Simulation summary

r2SCAN+rVV10 predicts that a surface Hf atom (bonded to 4 O and 2 F, and to F of the adsorbate; 1.1 Å below the adsorbate-free surface's top heavy atom; one of 2 alike) beside reacted hexafluorobutadiene (split into C4F5 (on Hf and O) and F (on Hf)) on F-terminated monoclinic HfO2(001) (7.6 bridging F/nm²) (surface concentration Γ = 0.95 nm⁻²) (remark: one of several forms of this termination; the surface is metastable, as it has a lower form; other products may be lower) has a shortest bond length Hf-O of 1.92 Å, a longest bond length Hf-O of 2.20 Å, a shortest bond length Hf-F of 2.09 Å, a longest bond length Hf-F of 2.14 Å and a bond length Hf-F (to the adsorbate) of 2.35 Å.